Simulation summary

gas-phase dissociative ionization e⁻ + Ru(acac)2(CO)2 → Ru(acac)2(CO) + CO⁺ + 2 e⁻, acac: acetylacetonato
functional: r²SCAN-D4//ωB97X-D3(BJ)
remark: not checked against measurements
0 K thermochemical threshold energy: 15.85 eV

the gas-phase dissociative electron attachment e⁻ + pyridazine → C4H3N2 (SMILES [c]1ccnnc1) + H⁻
functional: ωB97M-V//ωB97X-D3(BJ)
remark: not checked against measurements
0 K thermochemical threshold energy: 4.05 eV

gas-phase formation of the bare Sr⁺ ion via e⁻ + Sr(OH) → Sr⁺ + OH + 2e⁻
functional: PBE0-D3(BJ)//ωB97X-D3(BJ)
remark: not checked against measurements
0 K thermochemical threshold energy: 9.70 eV

the gas-phase dissociative electron attachment e⁻ + NiCl2(OH2) → NiCl2⁻ + H2O
functional: ωB97M-V//ωB97X-D3(BJ)
remark: not checked against measurements
0 K thermochemical threshold energy: -2.19 eV

SiCl₃⁻ formation by electron attachment to gas-phase SiHCl₃ with loss of a neutral hydrogen atom
functional: r²SCAN-D4//ωB97X-D3(BJ)
remark: not checked against measurements
0 K thermochemical threshold energy: 0.99 eV

gas-phase negative ion formation via e⁻ + MoCl₂Br → MoCl₂ + Br⁻
functional: CCSD(T)//ωB97X-D3(BJ)
remark: not checked against measurements
0 K thermochemical threshold energy: 0.05 eV

gas-phase dissociative electron attachment e⁻ + ZrCl3(OiPr) → ZrCl2(OiPr)⁻ + Cl
functional: B2GP-PLYP-D3(BJ)//ωB97X-D3(BJ)
remark: not checked against measurements
0 K thermochemical threshold energy: 4.17 eV

gas-phase reaction e + RhH(PF₃)₃ → PF₃⁺ + RhH(PF₃)₂ + 2e
functional: B2GP-PLYP-D3(BJ)//ωB97X-D3(BJ)
remark: not checked against measurements
0 K thermochemical threshold energy: 13.13 eV

the gas-phase dissociative ionization e⁻ + 1,2,4,5-C6H2F4 → C6H2F3⁺ (SMILES Fc1[c]cc(F)c(F)c1) + F + 2 e⁻, parent molecule: 1,2,4,5-tetrafluorobenzene
functional: r²SCAN-D4//ωB97X-D3(BJ)
0 K thermochemical threshold energy: 14.21 eV

process CFBrI₂(g) + e⁻ → CFBrI(g) + I⁺(g) + 2e⁻
functional: r²SCAN-D4//ωB97X-D3(BJ)
0 K thermochemical threshold energy: 12.04 eV

dissociative ionization of gas-phase ZrCl₂Br by electron impact to give ZrClBr⁺ + Cl + 2e⁻
functional: CCSD(T)//ωB97X-D3(BJ)
remark: not checked against measurements
0 K thermochemical threshold energy: 12.48 eV

gas-phase dissociative electron attachment e⁻ + ZnH(OSiMe3) → Zn(OSiMe3) + H⁻
functional: ωB97M-V//ωB97X-D3(BJ)
remark: not checked against measurements
0 K thermochemical threshold energy: 2.77 eV